rev-vdW-DF2 gives PF3(ads) on (Al,Rh)-terminated RhAl(110) with P preadsorbed at 7.9 nm⁻² (A = 1.01 nm²) (remark: the layer has a lower arrangement that the search missed; the search may have missed a lower arrangement of the layer) a largest F-P bond length inside the adsorbate of 1.60 Å.